{"formula": "clean Cu(111)", "case": "ordered monolayer of the thiol C6HF5S (R-SH → RS* + ½ H2, R = pentafluorophenyl), coverage 3.64 molecules nm⁻², 2 per surface cell", "xc": "rev-vdW-DF2", "remark": "this kind of calculation missed its lab check; without the metal adatoms that real thiolates bind", "d_SAM (top uncoated-surface atom to top adsorbate atom, excl. H) [Å]": 6.4}
{"formula": "clean W(110)", "case": "ordered monolayer of the alkyne C12H5F17 (R-C≡CH → RCC* + ½ H2, R = 1H,1H,2H,2H-perfluorodecyl), coverage 3.54 molecules nm⁻², 1 per surface cell", "xc": "rev-vdW-DF2", "remark": "this kind of calculation missed its lab check", "d_SAM (top uncoated-surface atom to top adsorbate atom, excl. H) [Å]": 14.1}